First-principles data

| crystal | space group | case | functional | result |
|---|---|---|---|---|
| Sr-Ag-Al compound SrAg5Al7 | Imm2, #44 | point defect Pd_Ag (12-fold site), 10% Pd | DFT-PBEsol | density of states within about 0.4 eV of the Fermi level 0.272 states/eV per atom |
| Sc4BiAsSe2 | P2/m, #10 | - | hybrid DFT (HSE06) | density of states within about 0.4 eV of the Fermi level 0.348 states/eV per atom |
| Ti3Si5Ge | C2 | - | DFT (r2SCAN) | density of states within about 0.4 eV of the Fermi level 0.389 states/eV per atom; energy of mixing from TiSi2 and TiGe2 in the P6222 structure 12.41 meV/atom |
| Sr-Mg-Ni-Ga compound SrMgNiGa | R3m, #160 | - | DFT (r2SCAN) | density of states within about 0.4 eV of the Fermi level 0.580 states/eV per atom |